Simulation summary

* orthorhombic ordered W0.5Mo1.5N in #44, under biaxial strain of +1.6% in the (100) plane, other dimensions fixed: PET-OMat-S (machine-learned potential) energy relative to the unstrained cell 13.21 meV/atom, mean in-plane stress, positive in tension 10.22 GPa
* perovskite BiO3Sr, (001) in-plane biaxial strain of +3%: r2SCAN energy relative to the unstrained cell 19.18 meV/atom, mean in-plane stress, positive in tension 6.606 GPa
* InGaAlP3 in P3m1, +1% biaxial strain in the (0001) plane: GFN1-xTB (tight binding) energy relative to the unstrained cell 1.877 meV/atom, mean in-plane stress, positive in tension 1.304 GPa
* cubic aluminum phosphide, (001) in-plane biaxial strain of +2%: GFN1-xTB (tight binding) energy relative to the unstrained cell 5.016 meV/atom, mean in-plane stress, positive in tension 1.825 GPa